Calculated properties

When interstitial Mo in monoclinic hafnium oxide in #14 (total spin moment of 2 μB in the +4 charge state and 1 μB in the +3 charge state) is calculated with HISS (remark: the spin is unsure; an unsure charge correction; such values missed their lab check), the 0 K emission peak width (FWHM) for capture of a CBM electron by the +4 charge state is 0.51 eV.